Within HSE06 ΔSCF on r²SCAN+rVV10 geometries, a surface O atom (bonded to Si, and to P of the adsorbate; 0.4 Å below the adsorbate-free surface's top heavy atom; one of 2 alike) beside the adsorbed product of the step O-H* + O-PCl2* → (O)2PCl* + HCl (earlier: PCl3 binds at O-H and loses Cl as HCl) on am-SiO$_2$ with a surface OH concentration of 4.1 per nm² (adsorption density 0.69 nm⁻²) (remark: its lab check passed, but had no case like this; one small patch, and a learned potential made the glass; the surface is metastable, as it has a lower form; the product may have lower forms) is found to have an O 1s binding energy (referenced to the vacuum level of the adsorbate-free surface, calibrated to one measured line) of 538.63 eV and an O 1s core-level shift with respect to the substrate line of 0.46 eV.

A surface O atom (bonded to 2 Hf, and to Hf of the adsorbate; accepting an H bond from O; 0.4 Å below the adsorbate-free surface's top heavy atom) beside intact adsorbed HfCl4 on aminated m-HfO$_2$(001) surface with bridging NH$_2$ and bridging OH coverages of 3.8 and 3.8 nm⁻², respectively (adsorption density 0.95 nm⁻²) was studied in HSE06 ΔSCF on r²SCAN+rVV10 geometries (remark: its lab check passed, but had no case like this; the surface is metastable, as it has a lower form), where its O 1s binding energy (referenced to the vacuum level of the adsorbate-free surface, calibrated to one measured line) equals 535.06 eV and its O 1s core-level shift with respect to the substrate line equals 0.36 eV.